Q: What does LAK ΔSCF on r2SCAN geometries give for an O atom (neighbours Ga at 1.88 Å (which has 4 O), Ga at 1.92 Å (3 O), Zn at 1.98 Å (4 O), Zn at 2.19 Å (4 O); 2.12 Å from the defect) at an O vacancy (charge 0; the missing O was bonded to 1 In, 1 Ga and 1 Zn; nearest metals Ga at 1.5 Å, Zn at 1.8 Å, In at 1.8 Å, In at 3.4 Å and Zn at 3.4 Å) in a-InGaZnO4 obtained at a quenching rate of 3 K ps⁻¹ (remark: not checked against measurements; a learned potential made the glass)?
A: The O 1s core-level binding energy shift relative to the O average in the defect-free film is 0.27 eV.